Calculated properties

AM05 gives GaAlSb₂ (space group R3m) (remark: doubtful: the gap is so narrow that the bands may be inverted) a reciprocal of the direction-averaged inverse hole effective mass of 0.076 mₑ.
MACE-MPA-0 (machine-learned potential) predicts that Li2NbBiO6 (space group R3) has a lowest zone-center optical phonon frequency (negative if imaginary) of 101.5 1/cm.
PBE predicts that Pb₂BiTaO₆ (space group P4/mmm) (fixed Ba₂BiTaO₆ cell) has a DOS near EF (about ±0.2 eV) of 0.149 states/eV per atom.
PBE gives In₃P₂Sb (space group C222₁) (remark: doubtful: it includes the strain energy of another functional's geometry) a ΔE vs. I-4m2 order of -8.875 meV per atom.
r²SCAN gives CaF2-type cobalt disilicide ((001)-plane biaxial strain: +0.8%) a lowest zone-center optical phonon frequency (negative if imaginary) of 329.2 1/cm.
PET-OMat-S (machine-learned potential) predicts that Ta₆CN₂ (space group C2/m) has a bulk modulus B0 of 252 GPa.
r²SCAN predicts that diamond-cubic tin ((111)-plane biaxial strain: +0.5%) has a DOS near EF (about ±0.2 eV) of 0.020 states/eV per atom.
r²SCAN gives PbSnSSe (space group P4/mmm) a cell volume per atom of 27 Å3/atom.